{"formula": "O interstitial in the (131) twin boundary of TiSi₂ with the C54 structure", "case": "one solute atom per 0.73 nm², with a the shortest axis and c the longest", "xc": "r2SCAN", "remark": "not checked against measurements", "energy of the solute at its most stable segregation site minus that at an interstitial site in bulk TiSi₂ [eV]": -1.13}